Simulation summary

crystal & symmetry & functional & result & lab value \\
\hline
BiZnBaSb & I4/mmm, no. 139 & PET-OMat-S (machine-learned potential) & mean atomic volume 32 Å3/atom & - \\
PbBaNCl & Pmm2, no. 25 & PBEsol & calculated band-gap energy 0.0 eV & - \\
CoGe$_{2}$ & I4/mmm, no. 139 & WC & mean atomic volume 14 Å3/atom & - \\
ZnSe & R$\bar{3}$m, no. 166 & HSE06+D3 & mass density 4.760 g/cc; average distance from each atom to its closest neighbor 2.443 Å; lattice parameter a 4.044 Å; lattice constant c 21.34 Å; average nearest-neighbor distance at the 4-coordinate Zn site 2.491 Å & ZnSe (F-43m): density 5.26 g/cm³ (300 K) \\